Simulation summary

## Cu2O (Pn-3m), neutral O vacancy, 24-atom cell, Cu-rich
GGA-PBE results
remark: doubtful
ΔE$_f$: 1.00 eV

## Zn3S2Se (R3m), neutral Se vacancy, 24-atom cell, from the pure elements
GGA-PBE results
remark: doubtful: it includes the strain energy of another functional's geometry
ΔE$_f$: 2.82 eV